First-principles data

According to PBE0-D3(BJ), the gas-phase reaction SiH3Cl + NH3 → SiH2Cl(NH2) + H2 (remark: not checked against measurements; the barrier from the reactants' complex may be much higher) has a single-step enthalpy barrier at 298 K from separated reactants of 121.3 kJ mol⁻¹ and an activation entropy ΔS‡ at 298 K and 1 bar, elementary step, referenced to the isolated reactants of -140 J/(mol K). According to r2SCAN+rVV10, adsorbed HI on bare Rh(111) (molecular adsorption, coverage 1.01 nm⁻²) (remark: at best metastable, as a reacted form is lower in r2SCAN+rVV10) has an adsorbate charge state from Bader charge analysis (net charge, electron gain negative) of 0.20 e and a change in work function on adsorption (ΔΦ) of -0.69 eV. According to HSE06 on r2SCAN+rVV10 geometries, wurtzite GaN with Sc on 33.3% of the cation sites ((0001) film at -3% biaxial strain, one quasi-random Ga32Sc16N48 cell) (remark: this method missed its lab check) has a calculated bandgap (counting any defect levels) of 3.97 eV. At the HSE06+rVV10 on r2SCAN+rVV10 geometries level, one Na atom on free-standing pristine monolayer 1T-ZrS2 (remark: not checked against measurements; may not be converged) shows an out-of-plane migration barrier through the layer from the landing site of 4.84 eV. According to rev-vdW-DF2//r2SCAN+rVV10, the reaction Sn(acac)2* + 2 F* → Sn vacancy + SnF2(acac)2(g) at a top Sn atom (originally bonded to 6 F) on SnF$_4$ surface with (001) orientation (1.65 nm² slab cell) (remark: not checked against measurements) has an energy to desorb the etch product of 3.26 eV. According to r2SCAN+rVV10, a surface Ru atom (bonded to H and 9 Ru; level with the adsorbate-free surface's top heavy atom; one of 2 alike) beside the adsorbed product of the step Ru(EtCp)2 → C14H17Ru* + H* (Ru(EtCp)2 dissociates at a C-H bond of an ethyl's CH3) on pristine Ru(0001) (adsorption density 0.99 nm⁻²) (remark: the product may have lower forms) has a Ru-H bond distance of 1.87 Å, a lower end of the Ru–Ru bond-length range of 2.56 Å and a maximum bond distance r$_{max}$(Ru–Ru) of 2.81 Å. At the HSE06 on r2SCAN geometries level, an In atom (neighbours O at 2.10, 2.16, 2.17, 2.20 and 2.21 Å; nearest metal Zn at 3.05 Å; 2.19 Å from the defect) at an O vacancy (charge +1; the missing O was bonded to 3 In; nearest metals In at 2.2 Å, In at 2.2 Å, In at 2.4 Å, Zn at 3.2 Å and Zn at 3.4 Å) in amorphous oxide of In and Zn in the atomic ratio 1:1 (remark: a learned potential made the glass; it may ionize in a larger cell; this form is never the stable one in HSE06) shows a site-projected s spin magnetisation (PAW sphere) of 0.038 electrons, a p-orbital spin population in the atom's PAW sphere of 0.025 electrons and an atomic d spin population ρ$_d$ within the PAW radius of 0.006 electrons. According to GGA-PBEsol, Al (Fm-3m) (hydrostatic pressure fixed at 8 GPa) has a unit-cell parameter a of 3.909 Å. Experimentally, Al (cubic, Fm-3m) at ambient pressure has a = 4.049 Å (300 K). According to scalar-relativistic r2SCAN, an isolated pair of neutral Br and Y atoms (lowest electronic state found, the interaction energy over the bare nuclei's repulsion) (remark: not checked against measurements) has a screening function at r = 1.3 Å of 0.00370, a screening function at r = 1.4 Å of 0.00271, a screening function at r = 1.5 Å of 0.00189, a screening function at r = 1.6 Å of 0.00125, a screening function at r = 1.8 Å of 0.000389 and a screening function at r = 2 Å of -0.000116. At the GGA-PBEsol level, Sc- and V-codoped o-ZrO$_2$ (Pca2₁), Sc at 3.12% and V at 3.12% of the cation sublattice (cell and ions relaxed to zero stress, single Zr$_{30}$ScVO$_{64}$ SQS cell) (remark: not checked against measurements) shows a direction-averaged optical permittivity of 5.63. According to r²SCAN, an O atom (neighbours Ga at 1.88 Å (which has 4 O), Zn at 1.99 Å (5 O), Zn at 2.18 Å (4 O), In at 2.23 Å (6 O); 2.59 Å from the defect) at interstitial H (charge -1; as H on metal; nearest metals Zn at 1.7 Å, In at 2.1 Å, Zn at 2.3 Å, Ga at 2.6 Å and In at 3.2 Å) in a-InGaZnO (In:Ga:Zn = 1:1:2) (remark: such values missed their lab check; a learned potential made the glass; usually not the lowest form at this charge) has a ¹⁷O quadrupole coupling constant (C_Q) of 2.89 MHz and an EFG asymmetry parameter η of 0.78. According to HSE06-D3(BJ)//r2SCAN+rVV10, the reaction O-Hf(NEtMe)2(OH)* + H2O → O-Hf(NEtMe)(OH)2* + HNEtMe (co-reactant's ligand exchange; following O-H* + Hf(NEtMe)4 → O-Hf(NEtMe)3* + HNEtMe and then O-Hf(NEtMe)3* + H2O → O-Hf(NEtMe)2(OH)* + HNEtMe; the grafted Hf is bonded to one O and one OH of the surface) on α-cristobalite SiO$_2$(101) with single silanols (one OH per surface Si) at 4.9 per nm² (in-plane supercell area 1.63 nm²) (remark: r2SCAN+rVV10 missed its lab check on barriers; a lower path may exist) has an E$_a$ (relative to the adsorbed state) of 0.62 eV, a transition-state energy relative to the separated reactants of -0.20 eV, an activation energy of the reverse reaction starting from the adsorbed products of 0.78 eV and an overall barrier height, largest energy difference between any state and a later, higher one, counting desorption of 0.68 eV. According to rev-vdW-DF2//r2SCAN+rVV10, the reaction WCl5 → WCl4* + Cl* at a full inhibitor layer of aniline (bound by aniline → C6H6N* + ½ H2; 4.5 per nm²), less one molecule per cell, on bare TiN(100) (1.78 nm² cell) (remark: not checked against measurements) has a reaction energy from the separated reactants to the adsorbed products of -3.68 eV. At the scalar-relativistic MP2 level, the isolated neutral Sb–Ta diatomic system (state: lowest found, energy reference: free atoms) (remark: not checked against measurements; lacks spin-orbit coupling, which matters here) shows a pair interaction energy at an interatomic distance of 1.8 Å of 7.525 eV, a pair interaction energy at an interatomic distance of 2 Å of 0.384 eV, a pair interaction energy at an interatomic distance of 2.2 Å of -2.498 eV and a pair interaction energy at an interatomic distance of 2.4 Å of -3.236 eV. At the HISS level, O vacancy in the vicinity of the a-In$_2$O$_3$/a-HfO$_2$ interface (0.6 Å into the amorphous In2O3 from interface 1, total charge 0, reaction: the O vacancy + H2 → 2 H on its cations) (remark: one path at one site in one model; not checked against measurements) shows an E$_a$ (forward) of 1.22 eV, an E$_{TS}$ − E$_{FS}$ of 1.35 eV and an E$_{FS}$ − E$_{IS}$ of -0.13 eV. At the ωB97M-V/SMD//B3LYP-D4 level, the Ti-O bond-breaking step in wet etching of TiO$_2$ (modeled by the TiF$_3$-OTi(OH)$_3$ cluster) by liquid water (3 extra explicit H2O, pure water, hydrolysis reaction) (remark: this method missed its lab check; the metal has fewer neighbors than in many solids, so may react far more easily than its film; the metal may hold too few waters; ωB97M-V's barriers on metals are below measured ones; forms with a further bridge, which can be much lower, were left out) shows a ΔG‡ at 25 °C (maximum rise in G from the reactants or any prior minimum) of 58.0 kJ mol⁻¹ and a lg(k/s⁻¹) per bond from Eyring theory in pure H2O at 25 °C of 2.6.